When the vapor-phase abstraction reaction of MoOCl4 with hydrogen atoms producing MoOCl3 and HCl is calculated with ωB97X-D3(BJ), the Hirshfeld partial charge on the Mo atom of the first product is 0.76 e, the new H–Cl bond length in the second product is 1.28 Å and the Mayer bond order of the second product's new hydrogen–chlorine bond is 0.99.
When the gas-phase reaction MoH2Cp2 + Si(OSiH3)3 → MoHCp2 + SiH(OSiH3)3 (second reactant: a molecular model of an E′ centre, which is a threefold Si with an unpaired electron; surface modeled: silica) is calculated with ωB97X-D3(BJ), the Hirshfeld partial charge on the Mo atom of the first product is 0.36 e, the new Si–H bond length in the second product is 1.47 Å, the Mayer bond order of the second product's new silicon–hydrogen bond is 0.97 and the Hirshfeld charge of the reaction-site Si atom in the second product is 0.56 e.
When the gas-phase abstraction MoH2Cp2 + NH2 → MoHCp2 + NH3 is calculated with ωB97X-D3(BJ), the Hirshfeld partial charge on the Mo atom of the first product is 0.36 e, the new N–H bond length in the second product is 1.01 Å, the Mayer bond order of the second product's new nitrogen–hydrogen bond is 1.00 and the N Hirshfeld charge (product 2) is -0.33 e.
We ran ωB97X-D3(BJ) on the gas-phase abstraction MoH2Cp2 + O → MoHCp2 + OH and found that its Hirshfeld partial charge on the Mo atom of the first product is 0.36 e, its new O–H bond length in the second product is 0.98 Å, its Mayer bond order of the second product's new oxygen–hydrogen bond is 0.99 and its O Hirshfeld charge (product 2) is -0.17 e.
When the gas-phase abstraction pathway from MoOCl4 + CH3 to MoOCl3 + CH3Cl is calculated with ωB97X-D3(BJ), the Hirshfeld partial charge on the Mo atom of the first product is 0.76 e, the new C–Cl bond length in the second product is 1.77 Å, the Mayer bond order of the second product's new carbon–chlorine bond is 0.97 and the C Hirshfeld charge (product 2) is -0.08 e.
We ran ωB97X-D3(BJ) on the gas-phase abstraction MoH2Cp2 + Cl → MoHCp2 + HCl and found that its Hirshfeld partial charge on the Mo atom of the first product is 0.36 e, its new Cl–H bond length in the second product is 1.28 Å, its Mayer bond order of the second product's new chlorine–hydrogen bond is 0.99 and its Cl Hirshfeld charge (product 2) is -0.13 e.
We ran ωB97X-D3(BJ) on the gas-phase abstraction Mo(PhEt)2 + H → Mo(cyclo[C(CHCH3)CHCHCHCHCH])(PhEt) + H2 (PhEt: ethylbenzene) and found that its Hirshfeld partial charge on the Mo atom of the first product is 0.27 e, its length of the hydrogen–hydrogen bond formed in the second reaction product is 0.76 Å and its MBO of the newly formed H–H bond in the second product is 1.00.